Simulation summary

## monoclinic InAlGa6As7Sb (Cm, monoclinic)
DFT (PBEsol) results
remark: doubtful: the gap is so narrow that the bands may be inverted
CBM effective mass: 0.03 m0

## AgC4N3 (Ima2), sheet, 2 layers
r2SCAN+D4 results
CBM effective mass: 1.68 m0